r2SCAN+rVV10 predicts that a free-standing (011) slab of polar orthorhombic (Pca21) Hf0.5Zr0.5O2 with 8 cation layers (polar along c, alternating Hf/Zr cation planes, lateral lattice relaxed (areas as cut), bare surfaces named after the polarization direction as cut) (remark: not checked against measurements; the film left that phase as it relaxed, and what it became depends on the search) has a surface excess energy per unit area relative to the parent crystal, averaged over both sides of 1.347 J m⁻², a relative energy with the bulk monoclinic (P21/c) phase set to zero of 432.7 meV per cation and a vacuum level (VL) offset of the +P face with respect to the −P face of 0.00 eV. one-shot HSE06 on r2SCAN+rVV10 orbitals and geometries gives a free-standing (011) slab of polar orthorhombic (Pca21) HfO2 with 12 cation layers (polar axis along c, clean surfaces) (remark: not checked against measurements; includes the effect of the field from its faces' net charge; it may have no barrier to the lower form; only metastable) a surface excess energy per unit area relative to the parent crystal, averaged over both sides of 1.956 J m⁻² and a relative energy with the bulk monoclinic (P21/c) phase set to zero of 449.6 meV per cation. LDA on r2SCAN+rVV10 geometries predicts that a free-standing (011) slab of polar orthorhombic (Pca21) ZrO2 with 8 cation layers (polar axis c, with 1 × (O²⁻ added on the positive face and O²⁻ taken off on the negative face) per 38 Å² cell) (remark: not checked against measurements; includes the effect of the field from its faces' net charge; it may have no barrier to the lower form; only metastable) has a surface excess energy per unit area relative to the parent crystal, averaged over both sides of 1.844 J m⁻² and a relative energy with the bulk monoclinic (P21/c) phase set to zero of 584.3 meV per cation.